Within r²SCAN+rVV10, the reaction Al-O + NH3 → Al-NH2 + H-O of one molecule with one Al-O bond in Zr₂Al₂O₇ in the amorphous state (at one 1.79 Å bond picked for a low product, with the attacked Al bonded to 4 O, and the leaving O to 2 Al and 1 Zr at angles of 112° and 135° to the bond, with the molecule beside it, before it reacts) (remark: a learned potential made the glass; other bonds change too) is found to have a Bader charge on the attacked Al atom of 2.48 e, an AIM charge on the departing oxygen atom of -1.57 e, a QTAIM charge of the molecule's N atom of -1.49 e and a q_Bader(transferred H) of 0.48 e.
Within r²SCAN+rVV10, the reaction Al-O + H2S → Al-SH + H-O of one molecule with one Al-O bond in Al₂O₃ in the amorphous state (at one 1.88 Å bond picked for a low transition state and for a low product, with the attacked Al bonded to 5 O, and the leaving O to 3 Al at angles of 94° and 131° to the bond, at the transition state) (remark: a learned potential made the glass; other bonds change too; the attacked bond doesn't fully break; a higher saddle may lie on the way) is found to have a Bader charge on the attacked Al atom of 2.51 e, an AIM charge on the departing oxygen atom of -1.56 e, a QTAIM charge of the molecule's S atom of -0.52 e and a q_Bader(transferred H) of 0.39 e.
Within r²SCAN+rVV10, the reaction Al-N + H2 → Al-H + H-N of one molecule with one Al-N bond in AlN in the amorphous state (at one 1.79 Å bond picked for a low product, with the attacked Al bonded to 4 N, and the leaving N to 3 Al at angles of 107° and 136° to the bond, before the molecule comes) (remark: a learned potential made the glass) is found to have a Bader charge on the attacked Al atom of 2.40 e and an AIM charge on the departing nitrogen atom of -2.33 e.